{"compound": "N-terminated rock-salt TaN(111) / CsCl-type RuAl(110) junction", "system": "listed from the bottom up, matched at 12:8 surface cells, strained by up to 2.2%, each crystal's close-packed rows turned from the last one's by 8°", "method": "r2SCAN", "remark": "an idealized interface; a layer is distorted or partly rebuilt", "interlayer spacing (between the lower TaN and the upper RuAl) [Å]": 2.86, "distance of closest approach between N atoms of TaN and Al atoms of the RuAl on top of it [Å]": 3.11, "distance of closest approach between N atoms of TaN and Ru atoms of the RuAl on top of it [Å]": 3.33}